[r2SCAN+rVV10] TiMnFeGa(110) surface in #216: surface energy = 2.1 J/m2
[r²SCAN] Cs4(CN)Cl3 in Aem2, (211) surface: surface energy = 0.2 J/m2
[r2SCAN+rVV10] ZnGeSb2(010) surface in #14: surface energy = 0.4 J/m2
[r²SCAN] B6Se(02-21) surface in #166: surface energy = 1.6 J/m2
[r²SCAN] BaSrYNbO6(311) surface in #216 (remark: perhaps lowered by a distortion): surface energy = 1.2 J/m2
[r²SCAN] Mo5B3 in I4/mcm, (001) surface: surface energy = 3.0 J/m2
[r²SCAN] Li4Fe3CoAs4(001) surface in #111: surface energy = 0.4 J/m2
[r²SCAN] Hf3P4(310) surface in #220: surface energy = 1.1 J/m2
[r²SCAN] RbBaHgSb(101) surface in #129: surface energy = 0.3 J/m2
[r²SCAN] TcAs4 in Cc, (010) surface: surface energy = 1.1 J/m2
[GGA-PBEsol] AcFeNi2(0001) surface in #166: surface energy = 1.4 J/m2
[r²SCAN] L12 Fe3Ge(211) surface: surface energy = 2.0 J/m2
[r²SCAN] ZrNb3Mn8(201) surface in #8: surface energy = 2.3 J/m2
[r2SCAN+U+rVV10] CdMnGeO4(001) surface in #74, another cut: surface energy = 1.3 J/m2
[r2SCAN+rVV10] Sb2Se2S(100) surface in #62: surface energy = 0.2 J/m2
[r²SCAN] SrCaVWO6(010) surface in #2: surface energy = 1.4 J/m2
[r²SCAN] ZrPd2Pt(010) surface in #63: surface energy = 1.8 J/m2
[r²SCAN] Rb3K11(Se3)(PO4)4(1-11) surface in #1: surface energy = 0.3 J/m2
[r²SCAN] CuRhS2(01-13) surface in #156: surface energy = 0.7 J/m2
[r²SCAN] Ti4MnGaAl2(100) surface in #123: surface energy = 1.9 J/m2
[r2SCAN+U] Lu3CuO6(012) surface in #2: surface energy = 1.2 J/m2
[r2SCAN+rVV10] Tc2OBr2Cl4(30-1) surface in #12: surface energy = 0.2 J/m2
[r²SCAN] ZnAl2S4(02-21) surface in #155: surface energy = 0.3 J/m2
[r²SCAN] Zr2TiO6 in P-1, (101) surface: surface energy = 0.8 J/m2
[r²SCAN] V3CoNi2Si3(10-1) surface in #14: surface energy = 2.5 J/m2
[r²SCAN] AgHg6InSi4O4F24(120) surface in #1 (remark: may be polar): surface energy = 0.4 J/m2
[r²SCAN] MnCoAl2(112) surface in #139: surface energy = 1.7 J/m2
[r2SCAN+rVV10] In2Ge2Te(107) surface in #141: surface energy = 0.7 J/m2
[r²SCAN] Ca4Y2Mn3Al9(10-10) surface in #164: surface energy = 1.2 J/m2
[r²SCAN] BaCaCrF7(001) surface in #13: surface energy = 0.4 J/m2
[r²SCAN] Cu4VSe4(311) surface in #215: surface energy = 0.4 J/m2
[r²SCAN] MoMn4Fe3(10-14) surface in #166: surface energy = 2.2 J/m2